First-principles data

When a surface Hf atom (bonded to 6 O, and to O of the adsorbate; 1.8 Å below the adsorbate-free surface's top heavy atom; one of 2 alike) beside reacted EtCOOH (split into C3H5O2 (on Hf) and H (on O)) on (1̄11)-oriented monoclinic HfO₂ after surface hydroxylation (2.3 × 10¹⁴ terminal and 2.3 × 10¹⁴ bridging OH groups/cm²) (coverage 0.76 per nm²) is calculated with HSE06 ΔSCF on r2SCAN+rVV10 geometries (remark: its lab check passed, but had no case like this; other products may be lower; less sure for a transition metal in a compound), the EB(Hf 4f7/2) − EB(substrate Hf 4f7/2) is 0.14 eV.